Relaxed structures from a DFT study of interstitial Ga near the interface of amorphous HfO2 on amorphous In3GaZn2O8

They can include metastable forms and reference structures, such as a clean host or a free molecule. Learned potentials proposed many of the starting structures, and made any amorphous part.

A periodic cell (Ga11Hf40In30O160Zn20, net moment 1 μB), relaxed in r2SCAN:
261
Lattice="11 0 0 0 11 0 0 0 26.6804" pbc="T T T"
O 4.292 5.699 0.299
In 1.731 9.217 0.301
O 5.082 10.95 0.512
O 3.491 8.216 0.708
Ga 0.838 4.043 0.754
O 10.495 5.34 0.878
In 9.629 1.796 0.984
Zn 5.069 1.827 1.101
O 0.43 7.72 1.121
O 7 5.246 1.399
Zn 6.909 7.338 1.424
O 8.859 7.297 1.544
O 7.418 9.626 1.48
In 9.616 9.337 1.819
O 0.563 2.579 1.905
O 0.701 10.159 1.916
O 1.939 5.006 1.992
In 4.855 9.47 1.991
In 1.831 0.923 2.129
In 3.666 6.449 2.116
In 8.88 5.232 2.334
Zn 7.237 0.355 2.374
O 3.564 2.116 2.42
Ga 0.749 6.416 2.428
O 9.241 0.356 2.484
O 6.428 2.219 2.51
Zn 5.949 4.073 2.485
O 5.394 7.561 2.737
O 9.131 3.167 2.753
O 3.129 10.362 2.958
Zn 3.04 3.749 3.333
O 2.135 7.299 3.3
O 4.603 4.98 3.466
O 5.782 10.653 3.564
O 10.508 5.867 3.661
Zn 4.267 0.831 3.839
In 1.541 9.197 3.756
O 10.268 9.037 3.896
Zn 7.754 2.424 3.98
In 10.977 3.391 3.993
O 0.709 1.252 4.226
O 7.876 5.596 4.222
In 9.955 0.089 4.531
In 5.763 6.562 4.669
In 9.239 7.339 4.704
O 1.854 3.891 4.821
O 8.007 0.671 4.936
O 7.278 8.07 4.877
In 6.648 9.914 5.363
O 3.507 1.346 5.475
O 9.771 3.652 5.648
O 7.031 3.09 5.672
O 3.846 6.905 5.69
O 1.862 9.249 5.8
Ga 8.067 4.645 5.861
In 1.545 1.241 6.222
In 2.597 5.265 6.217
O 6.307 5.497 6.371
O 4.751 9.707 6.372
O 10.692 0.073 6.518
O 9.884 7.976 6.567
Ga 3.376 8.451 6.57
Ga 4.25 0.418 6.902
Zn 5.477 3.59 6.874
In 7.624 1.436 6.953
Zn 0.322 9.194 6.991
O 7.487 10.363 7.223
O 5.56 1.578 7.417
O 8.812 5.345 7.438
O 3.797 4.224 7.506
O 0.994 5.568 7.455
In 10.563 4.009 7.668
O 2.72 0.346 7.898
O 0.844 2.3 7.928
Ga 9.128 7.084 7.945
O 9.064 2.346 8.088
Zn 6.356 6.079 8.172
O 2.874 8.103 8.32
In 10.314 0.606 8.557
O 6.317 4.1 8.804
O 7.518 7.579 8.756
O 0.497 9.789 8.869
Zn 1.456 6.747 8.959
In 7.017 9.707 9.107
O 10.405 7.047 9.286
Zn 5.402 1.344 9.417
Zn 2.129 1.981 9.353
In 4.296 4.493 9.549
In 2.631 9.848 9.515
O 4.954 10.41 9.603
O 7.268 1.206 9.709
In 7.999 3.368 9.746
O 9.05 10.048 9.737
O 10.025 4.266 9.798
O 5.255 6.458 9.815
O 3.979 2.476 9.898
O 2.63 5.673 10.226
Ga 10.505 8.822 10.252
O 10.424 1.23 10.517
O 1.332 8.043 10.71
O 2.308 0.495 10.751
Ga 9.775 5.932 10.767
In 6.987 7.09 10.991
In 3.728 7.256 11.054
In 8.525 0.58 11.245
O 1.641 3.006 11.19
O 7.981 5.281 11.162
O 6.636 9.128 11.188
O 9.145 7.682 11.327
In 10.593 3.06 11.583
O 3.534 9.203 11.625
Ga 5.138 10.173 11.56
Zn 0.75 0.418 11.841
O 8.479 2.707 11.769
In 3.546 1.968 11.935
O 4.041 4.113 12.104
In 2.022 4.836 12.104
O 10.788 9.728 12.072
O 5.427 0.936 12.243
O 10.853 5.275 12.166
O 5.367 6.811 12.525
In 1.331 8.386 12.777
Zn 8.002 4.227 12.879
In 9.108 8.828 13.085
O 8.063 10.739 13.052
O 10.837 1.552 13.157
O 2.587 6.643 13.18
Ga 4.949 5.166 13.263
O 2.622 1.074 13.6
O 5.205 9.912 13.696
O 6.369 4.168 13.819
O 10.683 7.545 13.857
Zn 5.848 8.096 13.948
O 1.215 3.977 13.967
O 7.698 7.745 14.07
Hf 6.351 0.481 14.201
Hf 10.925 5.62 14.32
Zn 3.37 10.424 14.303
O 9.161 4.599 14.386
Zn 9.78 0.75 14.64
Hf 1.189 2.088 14.718
O 2.225 8.842 14.655
O 4.28 5.346 15.012
O 5.177 1.987 15.111
Hf 3.122 7.062 15.328
O 8.076 0.519 15.379
O 0.478 10.996 15.382
Zn 8.227 6.739 15.552
O 10.414 2.462 15.655
O 1.425 6.032 15.746
O 4.903 8.026 15.659
Hf 5.769 3.954 15.772
O 9.937 5.973 16.218
O 5.876 10.827 16.199
O 2.44 2.442 16.291
O 3.117 10.775 16.273
O 7.443 2.864 16.39
Hf 9.234 3.879 16.399
O 6.895 5.508 16.406
Hf 1.378 9.776 16.645
Hf 4.305 1.259 16.849
O 7.635 7.988 17.055
O 2.517 7.967 17.228
Hf 5.817 8.985 17.175
Hf 7.766 0.956 17.293
O 4.606 3.488 17.382
O 10.772 8.354 17.357
Hf 0.561 6.447 17.538
O 0.158 4.163 17.584
O 9.464 10.729 17.646
Hf 2.083 3.491 17.958
O 9.243 2.13 18.194
O 8.628 4.688 18.198
O 5.938 1.328 18.319
Hf 9.032 8.854 18.336
Hf 7.074 6.048 18.361
O 5.31 7.44 18.421
O 2.17 5.513 18.454
O 4.485 9.966 18.527
O 7.222 10.071 18.537
O 1.319 10.712 18.483
O 3.365 1.892 18.692
O 0.871 2.208 19.117
Hf 10.483 0.607 19.185
Hf 3.626 8.216 19.32
Hf 5.261 3.01 19.427
Hf 10.031 3.673 19.404
O 5.965 4.846 19.374
O 10.707 5.848 19.513
O 8.382 7.207 19.488
O 1.491 7.886 19.721
O 10.016 9.543 19.993
Hf 2.495 0.632 20.052
Hf 5.919 10.741 20.052
O 6.822 2.438 20.521
Hf 1.548 6.016 20.508
O 9.703 1.873 20.651
O 8.674 4.501 20.681
O 3.644 6.66 20.659
O 4.494 1.037 20.755
Ga 2.291 3.568 20.798
O 2.731 9.748 20.779
O 5.099 9.068 20.892
O 0.632 0.237 21.014
Hf 9.31 6.32 21.134
O 4.341 3.621 21.22
O 0.286 3.87 21.218
Hf 0.683 9.142 21.224
O 7.311 10.66 21.443
O 2.252 1.982 21.751
O 0.109 7.009 21.85
Hf 7.539 3.469 21.998
O 8.052 7.572 22.097
Hf 0.032 2.018 22.195
Hf 4.415 5.545 22.256
O 6.413 5.156 22.386
O 2.236 5.56 22.418
Hf 3.927 9.113 22.579
Hf 4.264 2.078 22.732
Hf 8.21 9.489 22.672
O 1.986 8.521 22.807
O 10.233 9.392 22.797
O 4.204 0.004 23.131
O 8.872 5.288 23.054
O 9.032 2.516 23.209
O 4.848 7.344 23.235
O 6.247 2.317 23.255
O 4.051 4.036 23.614
O 0.609 0.609 23.746
Hf 7.289 6.541 23.816
Hf 1.365 6.815 23.783
O 0.484 3.186 23.855
O 8.646 10.873 24.246
O 7.295 8.607 24.265
Hf 9.791 4.17 24.544
O 3.276 1.814 24.593
Hf 7.576 1.621 24.687
Hf 10.521 10.178 24.738
O 3.787 9.143 24.831
O 6.153 0.154 24.921
O 10.969 5.862 24.883
O 2.853 6.247 24.933
O 5.779 5.76 25
O 0.602 8.434 25.232
Hf 4.134 0.055 25.3
Hf 1.197 1.833 25.305
O 8.044 3.483 25.369
O 8.449 6.216 25.463
Hf 3.868 4.245 25.593
Hf 4.498 7.335 25.615
Hf 7.287 9.849 26.102
O 10.849 0.51 26.215
O 10.591 3.063 26.195
O 9.296 9.104 26.218
O 2.165 3.475 26.28
Zn 6.777 4.604 26.291
O 5.31 3.101 26.356
Hf 10.058 7.067 26.357
O 2.389 0.244 26.479
O 6.072 8.231 26.538
O 7.956 0.938 26.616

A periodic cell (Ga11Hf40In30O160Zn20, charge +2, net moment 1 μB), relaxed in r2SCAN:
261
Lattice="11 0 0 0 11 0 0 0 26.6804" pbc="T T T"
O 4.262 5.561 0.282
In 1.689 9.176 0.302
O 5.08 10.864 0.459
Ga 0.777 4.007 0.736
O 10.35 5.197 0.746
O 3.434 8.143 0.679
In 9.559 1.726 0.952
Zn 5.058 1.763 1.081
O 0.418 7.602 1.095
O 6.936 5.178 1.433
O 8.825 7.245 1.538
Zn 6.87 7.265 1.48
O 7.356 9.593 1.546
O 0.475 2.521 1.83
In 9.565 9.289 1.839
O 0.67 10.079 1.915
O 1.858 4.944 2.007
In 4.815 9.401 1.986
In 1.754 0.886 2.145
In 3.648 6.361 2.081
In 8.845 5.18 2.315
O 3.508 2.078 2.361
Zn 7.219 0.282 2.521
O 9.221 0.308 2.483
O 6.366 2.147 2.527
Ga 0.767 6.407 2.48
Zn 5.914 4.01 2.565
O 9.084 3.116 2.736
O 5.34 7.494 2.756
O 3.093 10.329 2.925
O 2.165 7.261 3.314
Zn 3.005 3.669 3.369
O 4.541 4.923 3.497
O 10.488 5.806 3.632
O 5.724 10.57 3.601
Zn 4.25 0.804 3.783
In 1.555 9.155 3.799
O 10.265 8.992 3.9
Zn 7.74 2.395 3.982
In 10.934 3.387 3.962
O 0.692 1.247 4.178
O 7.863 5.574 4.206
In 9.961 0.057 4.54
In 5.734 6.534 4.684
In 9.219 7.305 4.718
O 7.995 0.625 4.918
O 1.824 3.779 4.885
O 7.255 8.035 4.888
O 3.519 1.37 5.414
In 6.634 9.874 5.404
O 9.764 3.649 5.642
O 7.035 3.062 5.663
Ga 8.06 4.629 5.848
O 3.859 6.865 5.761
O 1.881 9.139 5.847
In 1.556 1.423 6.172
In 2.612 5.213 6.237
O 6.303 5.455 6.366
O 4.74 9.708 6.406
O 10.747 0.131 6.503
O 9.874 8.025 6.551
Ga 3.411 8.415 6.632
Ga 4.241 0.445 6.846
Zn 5.483 3.568 6.878
In 7.638 1.426 6.956
Zn 0.315 9.237 6.977
O 7.506 10.358 7.234
O 5.57 1.558 7.41
O 8.814 5.399 7.396
O 0.992 5.606 7.423
O 3.795 4.166 7.531
In 10.546 4.052 7.661
O 2.714 0.443 7.841
O 0.858 2.376 7.931
Ga 9.135 7.136 7.938
O 9.071 2.36 8.086
Zn 6.459 6.062 8.157
O 2.998 8.122 8.449
In 10.364 0.65 8.548
O 6.365 4.084 8.789
O 7.541 7.613 8.765
O 0.543 9.812 8.859
Zn 1.404 6.721 8.965
In 7.061 9.741 9.137
O 10.41 7.084 9.274
Zn 5.414 1.319 9.407
Zn 2.149 2.098 9.364
In 2.643 10.009 9.434
In 4.371 4.483 9.566
O 4.914 10.397 9.638
O 7.281 1.181 9.71
O 9.11 10.082 9.738
In 8.032 3.378 9.76
O 10.042 4.312 9.788
O 5.347 6.437 9.778
O 4.026 2.478 9.911
O 2.692 5.687 10.167
Ga 10.552 8.847 10.261
O 10.472 1.289 10.504
In 3.738 7.453 10.585
O 1.357 7.995 10.7
O 2.341 0.557 10.758
Ga 9.806 5.978 10.779
In 7.006 7.127 11.045
In 8.581 0.616 11.237
O 1.695 3.064 11.185
O 8.015 5.323 11.168
O 6.642 9.164 11.18
O 9.182 7.726 11.338
In 10.649 3.126 11.578
Ga 5.13 10.171 11.602
O 3.528 9.169 11.695
Zn 0.777 0.459 11.827
O 8.532 2.742 11.767
In 3.598 1.999 11.95
O 4.106 4.144 12.086
In 2.106 4.912 12.061
O 10.929 5.33 12.147
O 10.879 9.752 12.051
O 5.458 0.935 12.264
O 5.355 6.876 12.518
In 1.474 8.443 12.753
Zn 8.119 4.292 12.881
O 8.128 10.771 13.042
In 9.194 8.868 13.094
O 10.872 1.594 13.152
Ga 5.056 5.204 13.207
O 2.347 6.572 13.408
O 2.682 1.092 13.619
O 5.259 9.922 13.734
O 6.464 4.185 13.788
O 1.284 3.991 13.944
O 10.779 7.664 13.892
Zn 5.872 8.085 13.999
O 7.745 7.806 14.061
Hf 6.428 0.477 14.194
O 9.32 4.724 14.338
Hf 0.141 5.75 14.311
Zn 3.448 10.458 14.358
Zn 9.831 0.789 14.632
Hf 1.23 2.133 14.672
O 2.306 8.867 14.724
O 4.407 5.378 14.98
O 5.283 2.01 15.11
Hf 3.203 7.031 15.335
O 0.56 0.05 15.365
O 8.15 0.504 15.384
Zn 8.356 6.833 15.527
O 10.444 2.479 15.703
Hf 5.883 3.981 15.736
O 4.949 8.076 15.74
O 1.59 5.942 15.887
O 2.517 2.442 16.243
O 10.078 6.083 16.201
Hf 9.318 4.009 16.291
O 7.044 5.527 16.345
O 5.964 10.863 16.255
O 7.578 2.889 16.393
O 3.233 10.773 16.354
Hf 1.43 9.808 16.577
Hf 4.405 1.306 16.839
O 7.689 8.04 17.07
Hf 7.874 0.991 17.292
O 2.58 7.908 17.302
O 10.886 8.393 17.306
Hf 5.894 9.044 17.259
O 4.701 3.515 17.358
O 0.192 4.2 17.556
Hf 0.647 6.496 17.598
O 9.617 10.751 17.579
Hf 2.091 3.41 17.899
O 8.71 4.71 18.139
O 6.011 1.38 18.328
Hf 7.131 6.086 18.316
Hf 9.139 8.891 18.298
O 5.353 7.396 18.409
O 9.223 2.022 18.525
O 1.443 10.727 18.464
O 7.372 10.185 18.621
O 3.412 1.952 18.712
O 2.25 5.318 18.687
O 4.675 9.89 18.756
Hf 10.658 0.569 19.14
O 0.911 2.224 19.053
Hf 3.576 8.183 19.148
Hf 10.1 3.738 19.327
Hf 5.26 3.083 19.405
O 6.133 4.829 19.391
O 10.68 6.039 19.425
O 8.357 7.256 19.496
O 1.487 7.869 19.701
O 10.128 9.526 19.912
Hf 2.618 0.648 20.108
Hf 6.324 0.16 20.184
O 6.845 2.294 20.527
Hf 1.602 5.991 20.541
O 3.693 6.782 20.647
O 8.724 4.464 20.653
O 4.577 1.071 20.771
O 0.534 4.292 20.836
O 2.97 9.672 20.77
O 0.682 0.099 21.008
O 10.201 2.099 20.961
O 4.306 3.743 21.087
Hf 9.319 6.331 21.071
Hf 0.747 9.066 21.219
O 8.1 0.049 21.335
O 2.309 1.993 21.645
O 5.907 9.644 21.648
Ga 0.764 2.901 21.936
O 0.084 7.046 21.87
Hf 7.498 3.513 21.992
O 8.052 7.535 22.137
Hf 4.384 5.537 22.168
Hf 9.801 0.694 22.326
O 6.388 5.161 22.386
O 2.262 5.644 22.437
Hf 3.993 9.165 22.627
Hf 7.72 9.417 22.618
Hf 4.125 2.188 22.652
O 10.044 9.551 22.677
O 1.993 8.558 22.838
O 8.823 5.173 23.011
O 3.997 0.086 23.14
O 6.138 2.34 23.185
O 8.796 2.391 23.23
O 4.853 7.333 23.227
O 3.999 4.079 23.572
O 0.405 3.216 23.694
O 0.318 0.566 23.752
Hf 7.253 6.478 23.828
Hf 1.348 6.834 23.795
O 8.55 10.947 24.046
O 7.191 8.557 24.348
O 3.154 1.898 24.564
Hf 9.718 4.183 24.576
Hf 7.383 1.663 24.709
O 6.074 0.083 24.846
O 3.83 9.149 24.799
Hf 10.32 10.045 24.824
O 10.942 5.829 24.854
O 5.761 5.736 25.014
O 2.797 6.245 24.98
Hf 4.053 0.106 25.245
Hf 1.086 1.754 25.239
O 0.493 8.393 25.226
O 7.958 3.494 25.386
O 8.45 6.132 25.414
Hf 3.779 4.148 25.553
Hf 4.465 7.284 25.587
O 10.518 2.906 26.064
O 10.781 0.361 26.229
O 5.267 2.937 26.219
O 2.033 3.456 26.212
O 9.134 9.045 26.224
Hf 7.098 9.828 26.195
Zn 6.653 4.552 26.335
O 2.312 0.214 26.393
Hf 10.013 6.998 26.365
O 7.895 0.865 26.564
O 5.982 8.163 26.643

A periodic cell (Ga11Hf40In30O160Zn20, charge +2, net moment 1 μB), relaxed in r2SCAN:
261
Lattice="11 0 0 0 11 0 0 0 26.6804" pbc="T T T"
O 4.346 5.745 0.331
In 1.731 9.28 0.314
O 5.102 10.998 0.52
O 3.483 8.27 0.731
Ga 0.834 4.099 0.765
O 10.497 5.399 0.898
In 9.624 1.838 0.98
Zn 5.084 1.874 1.096
O 0.407 7.792 1.144
O 6.998 5.296 1.434
Zn 6.905 7.392 1.446
O 7.426 9.672 1.5
O 8.854 7.348 1.585
In 9.627 9.389 1.825
O 0.574 2.629 1.924
O 0.713 10.211 1.95
O 1.937 5.055 2.009
In 4.862 9.509 1.989
In 1.858 0.967 2.077
In 3.666 6.497 2.122
In 8.882 5.266 2.335
Zn 7.236 0.395 2.373
O 3.572 2.164 2.417
Ga 0.743 6.471 2.43
O 9.249 0.403 2.499
O 6.418 2.252 2.537
Zn 5.946 4.107 2.492
O 9.134 3.199 2.759
O 5.386 7.605 2.772
O 3.137 10.411 2.968
Zn 3.029 3.794 3.32
O 2.136 7.341 3.309
O 4.599 5.013 3.477
O 5.788 10.684 3.582
O 10.515 5.898 3.671
Zn 4.283 0.883 3.82
In 1.571 9.239 3.777
O 10.286 9.071 3.916
Zn 7.772 2.425 3.979
In 10.981 3.414 3.983
O 0.705 1.279 4.243
O 7.891 5.609 4.231
In 9.969 0.115 4.537
In 5.765 6.566 4.673
In 9.244 7.358 4.691
O 1.857 3.882 4.832
O 8.021 0.664 4.943
O 7.283 8.07 4.893
In 6.648 9.915 5.361
O 3.512 1.363 5.464
O 9.774 3.631 5.644
O 7.044 3.067 5.672
O 3.858 6.868 5.746
Ga 8.069 4.632 5.846
O 1.881 9.175 5.837
In 1.55 1.3 6.214
In 2.613 5.225 6.247
O 6.301 5.457 6.346
O 4.751 9.686 6.375
O 10.721 0.06 6.523
O 9.886 7.956 6.564
Ga 3.402 8.412 6.616
Ga 4.247 0.407 6.866
Zn 5.48 3.548 6.853
In 7.634 1.417 6.953
Zn 0.316 9.177 6.98
O 7.498 10.341 7.222
O 5.573 1.532 7.409
O 8.796 5.33 7.43
O 0.983 5.541 7.446
O 3.804 4.156 7.514
In 10.536 3.986 7.674
O 2.713 0.351 7.854
O 0.842 2.303 7.931
Ga 9.119 7.071 7.938
O 9.07 2.298 8.101
Zn 6.427 6.006 8.145
O 2.971 8.063 8.426
In 10.322 0.558 8.564
O 6.352 4.016 8.785
O 7.519 7.559 8.751
O 0.524 9.725 8.876
Zn 1.374 6.651 8.989
In 7.04 9.687 9.113
O 10.371 7.003 9.293
Zn 5.418 1.273 9.407
Zn 2.108 2.011 9.369
In 2.638 9.92 9.455
In 4.35 4.398 9.561
O 4.928 10.35 9.613
O 7.278 1.118 9.734
O 5.317 6.362 9.749
O 9.081 9.998 9.745
In 8.01 3.303 9.775
O 10.021 4.227 9.802
O 3.99 2.391 9.887
O 2.666 5.598 10.175
Ga 10.516 8.757 10.271
O 10.438 1.189 10.516
In 3.716 7.347 10.605
O 2.289 0.48 10.745
O 1.306 7.877 10.73
Ga 9.768 5.881 10.796
In 6.981 7.047 11.001
O 1.657 2.969 11.184
O 7.971 5.228 11.186
O 6.632 9.087 11.167
In 8.552 0.521 11.275
O 9.132 7.625 11.353
In 10.614 3.019 11.597
O 3.496 9.114 11.597
Ga 5.117 10.09 11.583
Zn 0.741 0.332 11.834
O 8.499 2.653 11.783
In 3.556 1.897 11.93
O 4.08 4.04 12.039
In 2.063 4.804 12.066
O 10.817 9.634 12.068
O 10.866 5.207 12.172
O 5.427 0.863 12.267
O 5.297 6.784 12.457
In 1.364 8.285 12.788
Zn 8.101 4.189 12.912
O 10.792 1.454 13.149
In 9.125 8.749 13.12
O 8.091 10.673 13.09
Ga 5.014 5.11 13.161
O 2.237 6.416 13.435
O 2.627 0.937 13.569
O 5.191 9.807 13.664
O 6.423 4.114 13.79
O 1.233 3.838 13.931
O 10.675 7.504 13.918
Zn 5.798 7.976 13.953
O 7.672 7.728 14.13
Hf 6.342 0.38 14.2
Hf 0.079 5.593 14.344
Zn 3.355 10.279 14.309
O 9.27 4.562 14.41
Hf 1.175 1.969 14.633
Zn 9.747 0.654 14.666
O 2.233 8.71 14.697
O 4.325 5.253 14.895
O 5.214 1.916 15.17
O 8.035 0.503 15.421
Hf 3.102 6.884 15.378
O 0.434 10.871 15.356
Zn 8.293 6.689 15.548
O 10.466 2.367 15.706
Hf 5.81 3.895 15.706
O 4.865 7.925 15.685
O 1.5 5.765 15.94
O 2.465 2.254 16.212
O 10.01 5.96 16.245
O 5.808 10.691 16.155
O 3.099 10.633 16.283
O 7.498 2.876 16.398
Hf 9.327 3.833 16.387
O 6.887 5.48 16.393
Hf 1.317 9.705 16.667
Hf 4.281 1.104 16.834
O 7.579 7.866 17.157
Hf 5.755 8.917 17.177
Hf 7.787 0.985 17.331
O 2.351 7.823 17.313
O 4.479 3.637 17.355
O 10.706 8.305 17.387
O 0.163 4.134 17.638
Hf 0.571 6.463 17.628
O 9.444 10.722 17.688
Hf 2.012 3.276 17.825
Ga 4.219 5.596 18.046
O 8.657 4.667 18.189
O 5.923 1.327 18.279
O 9.258 2.12 18.26
Hf 7.24 6.004 18.33
O 5.099 7.373 18.421
Hf 8.992 8.864 18.385
O 4.461 9.944 18.51
O 7.175 10.037 18.523
O 1.273 10.677 18.481
O 3.382 1.881 18.644
O 2.388 5.143 18.734
O 0.927 2.151 19.127
O 5.721 4.954 19.125
Hf 10.481 0.594 19.238
Hf 5.208 2.962 19.479
Hf 10.082 3.706 19.462
O 10.744 5.896 19.503
O 8.381 7.213 19.536
Hf 3.503 8.313 19.479
O 1.487 7.799 19.842
O 9.987 9.537 20.028
Hf 5.88 10.694 20.039
Hf 2.476 0.755 20.109
O 6.858 2.638 20.45
O 3.623 6.589 20.607
O 4.551 1.116 20.71
O 9.832 2 20.716
O 8.689 4.58 20.675
Hf 1.542 5.824 20.687
O 2.703 9.819 20.801
O 5.033 9.062 20.912
O 0.614 0.242 21.027
O 4.287 3.745 21.128
O 0.494 4.034 21.059
Hf 9.32 6.382 21.196
Hf 0.673 9.151 21.261
O 7.301 10.684 21.389
O 2.299 1.974 21.737
O 0.119 7.001 21.922
Hf 7.541 3.563 22.041
Hf 0.299 2.176 22.137
O 8.062 7.648 22.125
Hf 4.399 5.552 22.244
O 6.413 5.258 22.36
O 2.274 5.695 22.553
Hf 4.162 2.203 22.677
Hf 3.898 9.192 22.667
Hf 8.201 9.573 22.691
O 10.223 9.423 22.826
O 1.966 8.617 22.857
O 4.2 0.097 23.128
O 8.839 5.344 23.069
O 6.222 2.401 23.215
O 8.956 2.632 23.281
O 4.799 7.404 23.267
O 4.054 4.095 23.624
O 0.603 0.703 23.753
O 0.472 3.29 23.844
Hf 7.26 6.628 23.829
Hf 1.353 6.914 23.874
O 7.253 8.693 24.269
O 8.63 10.955 24.251
O 3.234 1.894 24.584
Hf 9.751 4.224 24.576
Hf 7.542 1.727 24.685
Hf 10.508 10.271 24.738
O 6.141 0.234 24.925
O 10.93 5.938 24.91
O 3.783 9.237 24.867
O 5.759 5.817 24.998
O 2.812 6.329 25.062
Hf 4.138 0.167 25.293
Hf 1.188 1.907 25.31
O 0.596 8.527 25.269
O 8.034 3.548 25.465
O 8.415 6.299 25.479
Hf 3.86 4.317 25.609
Hf 4.495 7.401 25.626
Hf 7.269 9.93 26.117
O 10.862 0.568 26.241
O 10.592 3.12 26.207
O 9.28 9.172 26.228
O 2.163 3.541 26.298
Zn 6.744 4.69 26.316
O 5.294 3.144 26.352
Hf 10.029 7.138 26.376
O 2.402 0.335 26.527
O 7.948 0.99 26.63
O 6.061 8.293 26.574
